DFT results

LaTi<sub>2</sub>Rh<sub>2</sub> in I4/mmm, no. 139 by DFT-r2SCAN → average partial charge on lanthanum by Bader partitioning 1.39 e, average partial charge on titanium by Bader partitioning 1.23 e, average partial charge on rhodium by Bader partitioning -1.92 e
Cs2KScAt6 in Fm-3m by r2SCAN+rVV10 → average partial charge on cesium by Bader partitioning 0.86 e, average partial charge on potassium by Bader partitioning 0.78 e, average partial charge on scandium by Bader partitioning 1.75 e, average partial charge on astatine by Bader partitioning -0.71 e
ZrSb<sub>2</sub> in I4/mcm, no. 140 by DFT-r2SCAN → average partial charge on zirconium by Bader partitioning 1.31 e, average partial charge on antimony by Bader partitioning -0.66 e
Ti<sub>8</sub>AlSn<sub>2</sub> in C2/m, no. 12 by DFT-r2SCAN → average partial charge on titanium by Bader partitioning 0.50 e, average partial charge on aluminum by Bader partitioning -0.96 e, average partial charge on tin by Bader partitioning -1.52 e
Al2TiI4Br4 in C2/m, monoclinic by r2SCAN+U+rVV10 → average partial charge on aluminum by Bader partitioning 2.28 e, average partial charge on titanium by Bader partitioning 1.40 e, average partial charge on iodine by Bader partitioning -0.70 e, average partial charge on bromine by Bader partitioning -0.79 e
Y<sub>3</sub>CoB<sub>7</sub> in Cmcm, no. 63 by DFT-r2SCAN → average partial charge on yttrium by Bader partitioning 1.62 e, average partial charge on cobalt by Bader partitioning 0.23 e, average partial charge on boron by Bader partitioning -0.73 e
SrGa<sub>2</sub>SnO<sub>6</sub> in R-3, no. 148 by DFT-r2SCAN → average partial charge on strontium by Bader partitioning 1.69 e, average partial charge on gallium by Bader partitioning 1.95 e, average partial charge on tin by Bader partitioning 2.53 e, average partial charge on oxygen by Bader partitioning -1.35 e
Zr<sub>2</sub>Ni<sub>2</sub>Sn in P4<sub>2</sub>/mnm, no. 136 by DFT-r2SCAN → average partial charge on zirconium by Bader partitioning 1.49 e, average partial charge on nickel by Bader partitioning -1.18 e, average partial charge on tin by Bader partitioning -0.62 e
MnIrAl2 in I4/mmm by DFT-r2SCAN → average partial charge on manganese by Bader partitioning 0.11 e, average partial charge on iridium by Bader partitioning -3.98 e, average partial charge on aluminum by Bader partitioning 1.93 e
SrTl<sub>2</sub>Po<sub>2</sub> in R-3m, no. 166 by r2SCAN+rVV10 → average partial charge on strontium by Bader partitioning 1.44 e, average partial charge on thallium by Bader partitioning 0.33 e, average partial charge on polonium by Bader partitioning -1.05 e
C8H10N4 in P21/c by r2SCAN+rVV10 → average partial charge on carbon by Bader partitioning 0.29 e, average partial charge on hydrogen by Bader partitioning 0.29 e, average partial charge on nitrogen by Bader partitioning -1.30 e
Sc<sub>8</sub>CO<sub>4</sub>N<sub>3</sub> in R-3m, no. 166 by DFT-r2SCAN → average partial charge on scandium by Bader partitioning 1.78 e, average partial charge on carbon by Bader partitioning -2.21 e, average partial charge on oxygen by Bader partitioning -1.53 e, average partial charge on nitrogen by Bader partitioning -1.96 e
Zr<sub>3</sub>Cu<sub>2</sub>Zn in P4/mmm, no. 123 by DFT-r2SCAN → average partial charge on zirconium by Bader partitioning 1.20 e, average partial charge on copper by Bader partitioning -1.26 e, average partial charge on zinc by Bader partitioning -1.08 e
Mg<sub>2</sub>Pd<sub>6</sub>B in Fm-3m, no. 225 by DFT-r2SCAN → average partial charge on magnesium by Bader partitioning 1.62 e, average partial charge on palladium by Bader partitioning -0.60 e, average partial charge on boron by Bader partitioning 0.34 e
La<sub>3</sub>Ir<sub>3</sub>Si in C2/m, no. 12 by DFT-r2SCAN → average partial charge on lanthanum by Bader partitioning 1.43 e, average partial charge on iridium by Bader partitioning -1.73 e, average partial charge on silicon by Bader partitioning 0.89 e
C<sub>8</sub>H<sub>15</sub>F<sub>6</sub>N<sub>2</sub>P in P2<sub>1</sub>/m, no. 11 by r2SCAN+rVV10 → average partial charge on carbon by Bader partitioning 0.31 e, average partial charge on hydrogen by Bader partitioning 0.07 e, average partial charge on phosphorus by Bader partitioning 4.00 e, average partial charge on nitrogen by Bader partitioning -1.32 e, average partial charge on fluorine by Bader partitioning -0.83 e
La2Pt4SnSi3 in P-4m2 by DFT-r2SCAN → average partial charge on lanthanum by Bader partitioning 1.65 e, average partial charge on platinum by Bader partitioning -1.43 e, average partial charge on tin by Bader partitioning 0.61 e, average partial charge on silicon by Bader partitioning 0.60 e
ordered Rb0.2K0.8Br in #139 by r2SCAN+rVV10 → average partial charge on rubidium by Bader partitioning 0.82 e, average partial charge on potassium by Bader partitioning 0.84 e, average partial charge on bromine by Bader partitioning -0.84 e
Eu<sub>2</sub>Co<sub>3</sub>O<sub>8</sub> in C2/m, no. 12 by r2SCAN+U → average partial charge on europium by Bader partitioning 2.06 e, average partial charge on cobalt by Bader partitioning 1.58 e, average partial charge on oxygen by Bader partitioning -1.11 e
NbVCu in P2<sub>1</sub>/m, no. 11 by DFT-r2SCAN → average partial charge on niobium by Bader partitioning 0.38 e, average partial charge on vanadium by Bader partitioning 0.24 e, average partial charge on copper by Bader partitioning -0.62 e
RhSbO<sub>4</sub> in P2<sub>1</sub>/c, no. 14 by DFT-r2SCAN → average partial charge on rhodium by Bader partitioning 1.49 e, average partial charge on antimony by Bader partitioning 3.07 e, average partial charge on oxygen by Bader partitioning -1.14 e
Rb2Sc2ZrS6 in C2/m by r2SCAN+rVV10 → average partial charge on rubidium by Bader partitioning 0.82 e, average partial charge on scandium by Bader partitioning 1.88 e, average partial charge on zirconium by Bader partitioning 2.23 e, average partial charge on sulfur by Bader partitioning -1.27 e
CsAmW2O8 in C2/c by DFT-r2SCAN → average partial charge on cesium by Bader partitioning 0.88 e, average partial charge on americium by Bader partitioning 2.24 e, average partial charge on tungsten by Bader partitioning 3.06 e, average partial charge on oxygen by Bader partitioning -1.16 e
YZr in Cmcm, no. 63 by DFT-r2SCAN → average partial charge on yttrium by Bader partitioning 1.07 e, average partial charge on zirconium by Bader partitioning -1.07 e
Nb<sub>3</sub>Cu<sub>2</sub>N in P4<sub>1</sub>32, no. 213 by DFT-r2SCAN → average partial charge on niobium by Bader partitioning 1.01 e, average partial charge on copper by Bader partitioning -0.63 e, average partial charge on nitrogen by Bader partitioning -1.76 e
NaTiO(AsO<sub>4</sub>) in P2<sub>1</sub>/c, no. 14 by DFT-r2SCAN → average partial charge on sodium by Bader partitioning 0.90 e, average partial charge on titanium by Bader partitioning 2.37 e, average partial charge on arsenic by Bader partitioning 2.86 e, average partial charge on oxygen by Bader partitioning -1.23 e
Ni<sub>7</sub>Ge<sub>8</sub> in P2/m, no. 10 by DFT-r2SCAN → average partial charge on nickel by Bader partitioning -0.19 e, average partial charge on germanium by Bader partitioning 0.17 e
BaSr14Mg in Amm2 by DFT-r2SCAN → average partial charge on barium by Bader partitioning 0.51 e, average partial charge on strontium by Bader partitioning 0.09 e, average partial charge on magnesium by Bader partitioning -1.77 e
Hf3Zr2In3 in Pmmm by DFT-r2SCAN → average partial charge on hafnium by Bader partitioning 0.49 e, average partial charge on zirconium by Bader partitioning 0.74 e, average partial charge on indium by Bader partitioning -0.98 e
CaYAg<sub>3</sub> in Cmcm, no. 63 by DFT-r2SCAN → average partial charge on calcium by Bader partitioning 1.30 e, average partial charge on yttrium by Bader partitioning 1.71 e, average partial charge on silver by Bader partitioning -1.00 e
Ba3Mg3Ag8 in Immm by DFT-r2SCAN → average partial charge on barium by Bader partitioning 1.22 e, average partial charge on magnesium by Bader partitioning 1.12 e, average partial charge on silver by Bader partitioning -0.88 e
TaNb<sub>2</sub>W in F-43m, no. 216 by DFT-r2SCAN → average partial charge on tantalum by Bader partitioning 0.26 e, average partial charge on niobium by Bader partitioning 0.39 e, average partial charge on tungsten by Bader partitioning -1.03 e